Computed values

With rev-vdW-DF2, we obtain for MoSnS<sub>4</sub> (Pmmn, #59) a formation energy of -0.47 eV/atom.